{"compound": "tetragonal RhPd3", "space_group": "I4/mmm", "system": "lattice parameters set to RhCu3 values", "method": "optB88-vdW", "DOS within ~0.2 eV of EF [states/eV per atom]": 1.649, "Fermi-surface average of vF [10⁵ m/s]": 2.965}
{"compound": "PbGe4Si", "space_group": "P3m1", "method": "r²SCAN", "DOS within ~0.2 eV of EF [states/eV per atom]": 0.091}
{"compound": "A15 Mo3Sn", "space_group": "Pm-3n", "system": "ε_biax = +1.6% in the (110) plane, all other strains zero", "method": "HSE", "DOS within ~0.2 eV of EF [states/eV per atom]": 0.500, "elastic strain energy [meV atom⁻¹]": 13.81, "average in-plane normal stress (+ tensile, − compressive) [GPa]": 8.246}
{"compound": "Zr2Fe2Al", "space_group": "Immm", "system": "-3% uniaxial strain along [100]", "method": "HSE", "DOS within ~0.2 eV of EF [states/eV per atom]": 0.446, "elastic strain energy [meV atom⁻¹]": 7.304, "longitudinal stress in uniaxial tension (+) or compression (−) [GPa]": -4.802}
{"compound": "tetragonal CaPd2Sn", "space_group": "P4/mmm", "method": "GGA-PBEsol", "DOS within ~0.2 eV of EF [states/eV per atom]": 0.352, "Fermi-surface average of vF [10⁵ m/s]": 6.873, "Hill shear modulus [GPa]": 27.60, "Hill Young's modulus EH [GPa]": 75.73, "C11 [GPa]": 155.1, "C12 [GPa]": 63.69}
{"compound": "TiNb2CN2", "space_group": "I4/mmm", "method": "GGA-PBEsol", "DOS within ~0.2 eV of EF [states/eV per atom]": 0.385, "Hill shear modulus [GPa]": 165.6, "Hill Young's modulus EH [GPa]": 418.5, "C11 [GPa]": 541.2, "C12 [GPa]": 292.9, "C13 [GPa]": 124.5}
{"compound": "hexagonal Zr2ZnN", "space_group": "P6_3/mmc", "method": "revTPSS", "DOS within ~0.2 eV of EF [states/eV per atom]": 0.467}
{"compound": "tetragonal HfZr2VN4", "space_group": "I4/mmm", "method": "r²SCAN", "remark": "not the ground state", "DOS within ~0.2 eV of EF [states/eV per atom]": 0.269, "spin polarization P close to the Fermi level [%]": 1.82, "largest local spin magnetic moment μ_spin [μ_B]": 1.940}
{"compound": "tetragonal MgTi2Cu3", "space_group": "P4/mmm", "method": "r²SCAN", "DOS within ~0.2 eV of EF [states/eV per atom]": 0.589, "spin polarization P close to the Fermi level [%]": 1.26, "largest local spin magnetic moment μ_spin [μ_B]": 0.630}
{"compound": "L12 PtNi3", "space_group": "Pm-3m", "system": "-1% biaxial strain in the (110) plane", "method": "MGGAC", "DOS within ~0.2 eV of EF [states/eV per atom]": 1.127, "Fermi-surface average of vF [10⁵ m/s]": 2.959, "spin polarization P close to the Fermi level [%]": -73.33, "largest local spin magnetic moment μ_spin [μ_B]": 0.872}
{"compound": "CuAl2-type AgIn2", "system": "(110) plane strained biaxially by -3%", "method": "GGA-PBEsol", "DOS within ~0.2 eV of EF [states/eV per atom]": 0.378, "average in-plane normal stress (+ tensile, − compressive) [GPa]": -2.197}
{"compound": "tetragonal Fr2ZnF5", "space_group": "P4/mmm", "system": "ε_[110] = -2%, uniaxial", "method": "optB88-vdW", "remark": "doubtful: the average over energy may be far from the value at the Fermi level itself, and can even change the other way", "DOS within ~0.2 eV of EF [states/eV per atom]": 0.894}
{"compound": "Ga5N3As2", "space_group": "R3m", "system": "on the lattice of Ga5N3P2", "method": "HSE", "DOS within ~0.2 eV of EF [states/eV per atom]": 0.047}
{"compound": "trigonal Zn3Ga2", "space_group": "P-3m1", "method": "HSE", "DOS within ~0.2 eV of EF [states/eV per atom]": 0.245}
{"compound": "Ni2CuSn", "space_group": "I-4m2", "method": "GGA-PBEsol", "DOS within ~0.2 eV of EF [states/eV per atom]": 0.599, "Fermi-surface average of vF [10⁵ m/s]": 5.269, "Hill shear modulus [GPa]": 50.87, "Hill Young's modulus EH [GPa]": 138.9, "C11 [GPa]": 215.6, "C12 [GPa]": 148.9}
{"compound": "rhombohedral YNiCuZn", "space_group": "R3m", "method": "DFT-LDA", "DOS within ~0.2 eV of EF [states/eV per atom]": 0.553, "Fermi-surface average of vF [10⁵ m/s]": 5.181}
{"compound": "SrCd3O4", "space_group": "Pm-3m", "method": "DFT-LDA", "DOS within ~0.2 eV of EF [states/eV per atom]": 0.140}
{"compound": "cubic IrPd3", "space_group": "Pm-3m", "method": "vdW-DF-cx", "DOS within ~0.2 eV of EF [states/eV per atom]": 1.444, "Fermi-surface average of vF [10⁵ m/s]": 3.556}
{"compound": "tetragonal Ba2ZrTaO6", "space_group": "P4/mmm", "method": "r²SCAN", "DOS within ~0.2 eV of EF [states/eV per atom]": 0.222}
{"compound": "cubic MoIrGe", "space_group": "F-43m", "system": "lattice parameters set to TiIrGe values", "method": "HSE", "DOS within ~0.2 eV of EF [states/eV per atom]": 0.717, "Fermi-surface average of vF [10⁵ m/s]": 3.931}
{"compound": "orthorhombic RhPt2NiAl4", "space_group": "Cmmm", "method": "BLYP", "DOS within ~0.2 eV of EF [states/eV per atom]": 0.404}
{"compound": "tetragonal CaMgZn2In", "space_group": "I-4m2", "method": "r²SCAN+D4", "DOS within ~0.2 eV of EF [states/eV per atom]": 0.451}
{"compound": "TiMn2", "space_group": "I4/mmm", "method": "MS-B86bl", "DOS within ~0.2 eV of EF [states/eV per atom]": 0.673, "Fermi-surface average of vF [10⁵ m/s]": 2.930}
{"compound": "trigonal WSTe", "space_group": "P-3m1", "system": "lattice parameters set to HfSTe values", "method": "DFT-LDA", "DOS within ~0.2 eV of EF [states/eV per atom]": 0.380}
{"compound": "trigonal MgLaPt2P2", "space_group": "P-3m1", "method": "HSEsol", "DOS within ~0.2 eV of EF [states/eV per atom]": 0.191, "Hill shear modulus [GPa]": 35.58, "Hill Young's modulus EH [GPa]": 97.21, "C11 [GPa]": 254.9, "C12 [GPa]": 151.9, "C13 [GPa]": 64.10}
{"compound": "Hf2NbC3", "space_group": "P-3m1", "system": "+0.8% uniaxial strain along [0001]", "method": "AM05", "DOS within ~0.2 eV of EF [states/eV per atom]": 0.271}
{"compound": "tetragonal TiCu2Sn", "space_group": "P4/mmm", "system": "lattice parameters set to TiCu2Ge values", "method": "HSEsol", "DOS within ~0.2 eV of EF [states/eV per atom]": 0.307, "Fermi-surface average of vF [10⁵ m/s]": 5.986}
{"compound": "tetragonal InBSb2", "space_group": "P-4m2", "method": "HSE12s", "DOS within ~0.2 eV of EF [states/eV per atom]": 0.032}
{"compound": "hexagonal VNiSi", "space_group": "P6_3/mmc", "method": "SOGGA", "DOS within ~0.2 eV of EF [states/eV per atom]": 0.929}
{"compound": "LuZnAl", "space_group": "Imma", "method": "SCAN+rVV10", "remark": "doubtful: the average over energy may be far from the value at the Fermi level itself, and can even change the other way", "DOS within ~0.2 eV of EF [states/eV per atom]": 0.594}
{"compound": "Al2TaC3", "space_group": "P-3m1", "method": "MS0", "DOS within ~0.2 eV of EF [states/eV per atom]": 0.271}
{"compound": "cubic SbRh3", "space_group": "Pm-3m", "system": "(001) plane strained biaxially by -2.4%", "method": "WC+SOC", "DOS within ~0.2 eV of EF [states/eV per atom]": 0.580, "Fermi-surface average of vF [10⁵ m/s]": 3.340}